Simulation summary

gas-phase dissociative ionization e⁻ + GeH2Et2 → GeH2Et + C2H5⁺ + 2 e⁻; r2SCAN-D4//ωB97X-D3(BJ) (remark: not checked against measurements); minimum energy thermochemically required for the reaction at 0 K 11.18 eV
ZnS(110) (B3 structure) with a partially dissociated H2S layer (1:1 with surface Zn, one-third present as SH + H), band of the torsion of SH bonded to Zn (mixed with the bend of SH bonded to three Zn; the higher in wavenumber of 2 such; one mode per cell), cell area 1.2 nm²; r2SCAN+rVV10; harmonic normal-mode frequency 468 1/cm; harmonic frequency ω of the deuterated analog (D for H) 340 1/cm